{"formula": "the aqueous cleavage of the Si-O bond of Si(OH)3-OC2H5 (a cluster model of deposited SiO2) by HF with H3O⁺", "case": "3 further explicit waters, etchant at 1 mol/L, its parts already together, associative path", "xc": "ωB97M-V/C-PCM//B3LYP-D4", "remark": "this method missed its lab check", "Gibbs energy of the reactant complex relative to the separated reactants (25 °C) [kJ/mol]": 26.1, "Gibbs energy of the first transition state relative to the separated reactants (Si-F forms and 3 H transfers, 25 °C) [kJ/mol]": 65.2, "Gibbs energy of the intermediate relative to the separated reactants (adduct, 25 °C) [kJ/mol]": 7.0, "Gibbs energy of the second transition state relative to the separated reactants (Si-O breaks, 25 °C) [kJ/mol]": 9.0, "Gibbs energy of the product complex relative to the separated reactants (25 °C) [kJ/mol]": -6.8}
{"formula": "aqueous cleavage of the Ga-O bond of Ga(OH)2(H2O)-OIn(OH)2(H2O) (a cluster model of an oxide of In, Ga, Zn or Sn, such as IGZO or ITO) by F⁻", "case": "3 additional explicit water molecules, 1 M etchant, pathway in which the metal first binds the incoming group", "xc": "PBE0-D3(BJ)/SMD//B3LYP-D4", "remark": "this method missed its lab check; includes the metal's uptake of water; the metal may hold too few waters; forms with a further bridge, which can be much lower, were left out", "Gibbs energy of the reactant complex relative to the separated reactants (25 °C) [kJ/mol]": -25.0, "Gibbs energy of the first transition state relative to the separated reactants (Ga-F forms, 25 °C) [kJ/mol]": 1.7, "Gibbs energy of the intermediate relative to the separated reactants (with the bond whole and a new group other than water on the metal, 25 °C) [kJ/mol]": -16.1, "Gibbs energy of the second transition state relative to the separated reactants (Ga-O breaks, 25 °C) [kJ/mol]": 4.4}
{"formula": "aqueous-phase scission of the silicon–nitrogen bond in SiF3-NHCH3 (a molecular model for SiCN) by the OH⁻ ion", "case": "1 M etchant, 3 more waters treated explicitly, associative channel", "xc": "LC-ωPBE-D3(BJ)/SMD//B3LYP-D4", "remark": "this method missed its lab check", "Gibbs energy of the reactant complex relative to the separated reactants (25 °C) [kJ/mol]": 41.1, "Gibbs energy of the first transition state relative to the separated reactants (Si-O forms, 25 °C) [kJ/mol]": 45.7, "Gibbs energy of the first intermediate relative to the separated reactants (adduct, 25 °C) [kJ/mol]": 16.0, "Gibbs energy of the second intermediate relative to the separated reactants (adduct, 25 °C) [kJ/mol]": -63.1, "Gibbs energy of the third transition state relative to the separated reactants (3 H transfers, 25 °C) [kJ/mol]": -28.8, "Gibbs energy of the third intermediate relative to the separated reactants (adduct, 25 °C) [kJ/mol]": -73.5}
{"formula": "solution-phase oxidation by HO2⁻ of the Si–Ge linkage in SiH2(GeH3)–GeH3 (a cluster mimicking SiGe, with water as solvent)", "case": "stepwise oxidation mechanism, 2 additional explicit waters, etchant concentration 1 mol/L", "xc": "ωB97M-V/SMD//B3LYP-D4", "remark": "this method missed its lab check", "Gibbs energy of the reactant complex relative to the separated reactants (25 °C) [kJ/mol]": 31.0, "Gibbs energy of the first transition state relative to the separated reactants (Si-O forms, 25 °C) [kJ/mol]": 32.5, "Gibbs energy of the intermediate relative to the separated reactants (adduct, 25 °C) [kJ/mol]": 19.5, "Gibbs energy of the second transition state relative to the separated reactants (Ge-O forms, Si-Ge breaks, O-O breaks and H transfer, 25 °C) [kJ/mol]": 54.0, "Gibbs energy of the product complex relative to the separated reactants (25 °C) [kJ/mol]": -404.6}
{"formula": "the aqueous cleavage of the Ge-O bond of Ge(OH)3-OSiH3 (a cluster model of SiGe's oxide) by OH⁻", "case": "4 further explicit waters, etchant at 1 mol/L, associative path", "xc": "LC-ωPBE-D3(BJ)/SMD//B3LYP-D4", "remark": "this method missed its lab check", "Gibbs energy of the reactant complex relative to the separated reactants (25 °C) [kJ/mol]": -3.4, "Gibbs energy of the first transition state relative to the separated reactants (Ge-O forms, 25 °C) [kJ/mol]": 22.4, "Gibbs energy of the first intermediate relative to the separated reactants (adduct, 25 °C) [kJ/mol]": 16.8, "Gibbs energy of the second intermediate relative to the separated reactants (adduct, 25 °C) [kJ/mol]": -18.8, "Gibbs energy of the third transition state relative to the separated reactants (Ge-O breaks, 25 °C) [kJ/mol]": 8.3, "Gibbs energy of the product complex relative to the separated reactants (25 °C) [kJ/mol]": -16.9}
{"formula": "aqueous-phase oxidation by H2SO5 of the Si-H bond in silicon modeled as a Si(SiH3)F2-H cluster", "case": "3 extra explicit H2O, preassociated etchant at 1 mol/L, multistep oxidation", "xc": "r2SCAN-D4/SMD//B3LYP-D4", "remark": "this method missed its lab check", "Gibbs energy of the reactant complex relative to the separated reactants (25 °C) [kJ/mol]": 23.3, "Gibbs energy of the intermediate relative to the separated reactants (adduct, 25 °C) [kJ/mol]": 49.3, "Gibbs energy of the second transition state relative to the separated reactants (H-O forms, Si-H breaks, O-O breaks and H transfer, 25 °C) [kJ/mol]": 53.8, "Gibbs energy of the product complex relative to the separated reactants (25 °C) [kJ/mol]": -437.2}
{"formula": "Sn–O bond cleavage in Sn(OH)3-OSn(OH)3 (a cluster model of SnO2) by H3PO4 in aqueous solution", "case": "3 additional explicit water molecules, 1 M etchant, pathway in which the metal first binds the incoming group", "xc": "PBE0-D3(BJ)/SMD//B3LYP-D4", "remark": "this method missed its lab check; includes the metal's uptake of water; the metal may hold too few waters; forms with a further bridge, which can be much lower, were left out", "Gibbs energy of the reactant complex relative to the separated reactants (25 °C) [kJ/mol]": -72.3, "Gibbs energy of the intermediate relative to the separated reactants (with the bond whole and a new group other than water on the metal, 25 °C) [kJ/mol]": -101.2, "Gibbs energy of the second transition state relative to the separated reactants (Sn-O breaks, 25 °C) [kJ/mol]": -59.8, "Gibbs energy of the product complex relative to the separated reactants (25 °C) [kJ/mol]": -85.5}
{"formula": "aqueous acid attack by H3O⁺ on cluster-modeled AlN (Al(OH)2(H2O)-NH2) with hydrolytic Al-N bond rupture", "case": "3 more waters included explicitly, 1 mol dm⁻³ etchant, proceeds by hydrolysis", "xc": "DLPNO-CCSD(T)/CBS//B3LYP-D4 plus ωB97M-V/SMD solvation", "remark": "this method missed its lab check; includes the metal's uptake of water; the metal may hold too few waters", "Gibbs energy of the reactant complex relative to the separated reactants (25 °C) [kJ/mol]": -4.9, "Gibbs energy of the transition state relative to the separated reactants (Al-N breaks and H transfer, 25 °C) [kJ/mol]": 35.6, "Gibbs energy of the product complex relative to the separated reactants (25 °C) [kJ/mol]": -24.1}